Calculated properties

PET-OMAD-S (machine-learned potential) gives Cd4ZnS3Se2 (R3m, #160) a VRH shear modulus G of 17.82 GPa, a Hill-averaged Young's modulus of 48.53 GPa, a C11 of 86.77 GPa, a C12 of 45.63 GPa, a C13 of 41.07 GPa and a C33 of 97.46 GPa.

HSE06+D3(BJ) predicts that LuH2I (R-3m, #166) has an effective mass of electrons of 1.30 m_e.

DFT-PBEsol predicts that monoclinic Cu2SiS3 (+3.6% uniaxial strain along [001]) (remark: doubtful) has a relative permittivity εr (electronic contribution, averaged over directions) of 9.872 and a long-wavelength index of refraction (isotropic average) of 3.142.

DFT (LDA) predicts that In3Al3As5Sb (Cm, #8) (remark: doubtful: it includes the strain energy of another functional's geometry) has a ΔEf of -0.3 eV per atom.